DFT results

| compound | symmetry | theory | result |
|---|---|---|---|
| Li2S5O16 | #15 | r²SCAN | r2SCAN gap without the coupling 5.57 eV |
| francium rhodium fluoride (Fr3RhF6) | #225 | r²SCAN | formation energy -2.55 eV/atom |
| Eu2SbH | #129 | r²SCAN | volume 25.0 Å³/atom |
| francium silver fluoride (Fr3Ag2F9) | #164 | r²SCAN | hole mass (in the ab plane) 7.9 m_e |